Compound  Space group  Case  Method  Remark  Substitutional energy [eV]
D024 TiPt3  -  In on the Ti site (InTi) (site 1 of 2), 1 in 8  r²SCAN  -  2.30
monoclinic ordered Cd0.375Zn0.625Te  Cm  Cl on the Te site (ClTe) (site 6 of 8), 1 in 24  HSE  doubtful  0.78